First-principles data

binary-encounter-Bethe (BEB) theory on G0W0 levels//ωB97X-D3(BJ) run on gaseous HfF2(OH)2, name: difluorodihydroxohafnium (remark: not checked against measurements) finished: total electron-impact ionization cross section at 200 eV = 9.06 Å², total electron-impact ionization cross section at 500 eV = 5.81 Å², total electron-impact ionization cross section at 1000 eV = 3.65 Å²